Computed values

compound; symmetry; case; theory; remark; result
HgNiSe2; C2/m, no. 12; -; r2SCAN+rVV10; -; net magnetic moment μ 0.0 μB/atom
Ba2CuO2(BO3); Pnma, no. 62; ISPIN = 1; r²SCAN; -; ΔHf -2.4 eV per atom
LaFeGa4Ge2; P4/mmm, no. 123; -; r²SCAN; -; average volume per atom 19 Å^3/atom
CrRu2Ir; Cmcm, no. 63; -; r²SCAN; -; "largest local moment 2.40 Bohr magnetons; saturation magnetization 0.17 T; absolute spin polarisation at the Fermi level 1 %; ferromagnetic stabilization energy relative to the lowest competing magnetic order 60 meV per magnetic atom"
Zr2Co2In; P4/mbm; -; r²SCAN; -; "D_calc 7.91 g/cm^3; energy relative to the most stable decomposition products 1 meV atom⁻¹; cohesive energy per atom 4.99 eV per atom; DOS at the Fermi level 0.74 per eV per atom"
Ba5CAs2; I-42d, no. 122; -; r²SCAN; the magnetic order is undecided; "largest local moment 0.05 Bohr magnetons; saturation magnetization 0.02 T"
V2Fe3RuBeSi; Pmm2; (010) surface, no spin; r²SCAN; -; surface energy per unit area 3.2 J/m^2
FeNb4Te4; P4/mcc, no. 124; -; r²SCAN; the magnetic order is undecided; net magnetic moment μ 0.0 μB/atom